Simulation summary

[HSE06] (1 0 0) TeO2 surface [#96], t_film = 9.6 Å: calculated E_gap = 3.86 eV [measured: bulk TeO2 (P41212): optical gap = 3.5 eV]
[SevenNet-l3i5 (machine-learned potential)] HfZrN2 [#164], molybdenum replacing hafnium (MoHf), 1/8 substitution: substitutional energy = 3.39 eV
[PET-OMat-S (machine-learned potential)] (11-20) GaAlPSb surface [#160], t_film = 4.1 Å: surface energy σ = 0.44 J m-2
[SevenNet-l3i5 (machine-learned potential)] rock-salt LuS [Fm-3m], neutral Lu vacancy, 32-atom cell, Lu-rich: formation energy = 0.64 eV
[PET-MAD-S 1.6 (machine-learned potential)] MgCd2Te2S [#44]: mixing enthalpy with respect to Imm2 MgCd2S3 and Imm2 MgCd2Te3 = 12.81 meV per atom
[PBE+D3(BJ)] rhombohedral Bi2Se3, 2D sheet, 2-layer-thick film: mean nearest-neighbour distance = 2.903 Å, z_max − z_min of the atomic positions = 16.52 Å, mean interlayer d-spacing = 9.506 Å
[LDA] SrScSi4 [I-4m2], (100) surface, 6.3 Å film: electron work function = 3.36 eV
[PBE+D3(BJ)] VNbS4 [P-6m2], Ti substituting for V, 1 in 4: lattice constant a = 3.251 Å, lattice parameter c = 11.70 Å, mean distance between the dopant and its 6 nearest neighbours = 2.418 Å, relative change in mean atomic volume = 1.325 %
[PBEsol+D3] InGaS2 [#164], 2D sheet, 2-layer-thick film: calculated E_gap = 1.57 eV
[PBE] TiSi2O6 [#5]: calculated largest energy gap near the Fermi level = 4.167 eV, calculated E_gap (HOMO-LUMO) = 4.167 eV
[PBE] WMoSi4, thin film exposing the (010) face, thickness ≈ 8 Å, indexed as {001} in the underlying tetragonal cell, As substituted for the outermost Si: mean nearest-neighbour distance = 2.639 Å, z_max − z_min of the atomic positions = 6.846 Å, distance from a substituent to the closest unsubstituted atom of the slab = 2.717 Å
[r2SCAN] MoCrAl [I4mm], (110) surface, 8.8 Å film (remark: doubtful): DOS near EF (about ±0.2 eV) = 0.644 states/eV per atom
[r2SCAN] Th3Tl5 [#63], gold replacing thallium (AuTl) (site 2 of 3), 1/20 substitution: DOS near EF (about ±0.4 eV) = 0.564 states/eV per atom
[r2SCAN] In2GaAlN4 [#82], mercury replacing gallium (HgGa), 1/4 substitution: lattice constant a = 4.757 Å, lattice parameter c = 9.471 Å, mean distance between the dopant and its 4 nearest neighbours = 2.247 Å, relative change in mean atomic volume = 2.669 %
[LDA] BP [#187], neutral oxygen interstitial (O_i), periodic cell with 36 atoms: calculated largest energy gap near the Fermi level = 0.477 eV, calculated E_gap (HOMO-LUMO) = 0.477 eV [measured: undoped BP (F-43m): band gap = 2.1 eV (indirect)]
[r2SCAN+rVV10] W2MoReS8 [#25]: lattice constant a = 3.167 Å, cell parameter along the b axis = 12.42 Å, lattice parameter c = 5.510 Å, density = 6.944 g/cm^3, mean nearest-neighbour distance = 2.396 Å, mean W–neighbor distance (6 nearest neighbors) = 2.409 Å